First-principles data

Calculations on the reaction Mo((CH3)3CN)2(N(CH3)2)2* → Mo((CH3)3CN)2(CH3NCH2)(N(CH3)2)* + H* on Mo(321) with harmonic transition-state theory on optB88-vdW//rev-vdW-DF2 (remark: the same calculation in rev-vdW-DF2 missed its lab check on barriers; only an estimate, as no saddle converged; further bonds break past the saddle) yield a log10 of the forward rate constant in s⁻¹ at 200 °C of 7.5, a log10 of the forward rate constant in s⁻¹ at 300 °C of 8.3, a log10 of the forward rate constant in s⁻¹ at 400 °C of 8.9, a log10 of the site-normalized backward rate constant in s⁻¹ at unit coverages, 300 °C of -3.7 and a log₁₀ of the surface reaction probability per collision from the gas phase at 300 °C of 0.0.
Calculations on conversion of the ring species cyclo[C(C)CHCHC(CC)CHCH]* to cyclo[C(C)CCHC(CC)CHCH]* with release of H* onto Ru(0001) with harmonic transition-state theory on RPBE//rev-vdW-DF2 yield a log10 of the forward rate constant in s⁻¹ at 200 °C of 3.5, a log10 of the forward rate constant in s⁻¹ at 300 °C of 5.3, a log10 of the forward rate constant in s⁻¹ at 400 °C of 6.6 and a log10 of the site-normalized backward rate constant in s⁻¹ at unit coverages, 300 °C of 8.0.
With harmonic transition-state theory on r2SCAN+rVV10//rev-vdW-DF2, we obtain for the surface reaction Ta(NH₂)F₅(ads) + H(ads) → Ta(NH₂)F₄(ads) + HF(ads) on N-terminated ε-TaN(101̄1) (remark: the same calculation in rev-vdW-DF2 missed its lab check on barriers; a bond is so stretched that an adsorbate may be little more than its pieces; freeing the products takes more than this barrier; the barrier may be far too high, as the path may not begin at the reactant's lowest pose; the path may not begin at the reactant's pose; only an estimate, as no saddle converged; a reactant or product has no intact minimum) a log10(kf/s⁻¹) at 200 °C, per site at unit coverages of -5.3, a log10(kf/s⁻¹) at 300 °C, per site at unit coverages of -2.1 and a log10(kf/s⁻¹) at 400 °C, per site at unit coverages of 0.1.
Calculations on the surface reaction SiHF₂_ads → SiF₂_ads + H_ads on single-crystal Rh(111) with harmonic transition-state theory on RPBE//rev-vdW-DF2 (remark: the saddle is mainly another motion than the bond's breaking) yield a log10 of the forward rate constant in s⁻¹ at 200 °C of 12.4, a log10 of the forward rate constant in s⁻¹ at 300 °C of 12.3, a log10 of the forward rate constant in s⁻¹ at 400 °C of 12.3 and a log10 of the site-normalized backward rate constant in s⁻¹ at unit coverages, 300 °C of 4.2.
Calculations on the loss of one H atom from adsorbed CHNH₂ to the Hf/N-terminated HfN(100) surface, leaving CHNH* and H* with harmonic transition-state theory on r2SCAN+rVV10//rev-vdW-DF2 (remark: the same calculation in rev-vdW-DF2 missed its lab check on barriers) yield a log10 of the forward rate constant in s⁻¹ at 200 °C of 8.4, a log10 of the forward rate constant in s⁻¹ at 300 °C of 9.2 and a log10 of the forward rate constant in s⁻¹ at 400 °C of 9.8.
With harmonic transition-state theory on RPBE//rev-vdW-DF2, we obtain for SiCl₃N(C(CH₃)(NCH₃))(CH₃)* → SiCl₂N(C(CH₃)(NCH₃))(CH₃)* + Cl* on the Si-terminated NiSi₂(111) surface (remark: a lower, chelated state may have been missed; the saddle is mainly another motion than the bond's breaking; the reactant is unbound in this method, so this means little) a log10 of the forward rate constant in s⁻¹ at 200 °C of 7.5, a log10 of the forward rate constant in s⁻¹ at 300 °C of 8.4 and a log10 of the forward rate constant in s⁻¹ at 400 °C of 8.9.
With harmonic transition-state theory on rev-vdW-DF2, we obtain for the reaction CoCl* + H* → Co* + HCl* on Si-terminated CoSi2(111) (remark: this method missed its lab check on barriers) a log10(kf/s⁻¹) at 200 °C, per site at unit coverages of 0.5, a log10(kf/s⁻¹) at 300 °C, per site at unit coverages of 2.8, a log10(kf/s⁻¹) at 400 °C, per site at unit coverages of 4.5 and a log10 of the site-normalized backward rate constant in s⁻¹ at unit coverages, 300 °C of 10.8.
With harmonic transition-state theory on rev-vdW-DF2, we obtain for the fragmentation of surface-bound CH₃C(C)CH₂ into surface-bound CH₂CC and CH₃ on the (001) face of beta-Mo₂N terminated by molybdenum and nitrogen (remark: this method missed its lab check on barriers) a log10 of the forward rate constant in s⁻¹ at 200 °C of 3.3, a log10 of the forward rate constant in s⁻¹ at 300 °C of 5.0 and a log10 of the forward rate constant in s⁻¹ at 400 °C of 6.2.